Simulation summary

compound; case; functional; rise of the GeH2 (at 241.94 fs) [Å]; rise of the GeH2 (at 303.91 fs) [Å]; rise of the GeH2 (at 371.77 fs) [Å]; rise of the GeH2 (at 445.34 fs) [Å]; rise of the GeH2 (at 515.44 fs) [Å]
(2×1)-reconstructed Si₀.₅Ge₀.₅(100) surface with one H bonded to each dimer atom and 4.9 HCl per nm² added afterward; recoil ejection of GeH2 from the surface, kick along the outward normal to the group GeH2 as a whole, which has 1 Ge-Si and 1 Ge-Ge bonds to the surface and whose Ge lies 3.36 Å below the highest atom, 1.22 nm² cell at 0 K, one trajectory after a recoil of 5.831 eV; r²SCAN molecular dynamics; 3.51; 4; 4.5; 5.01; 5.5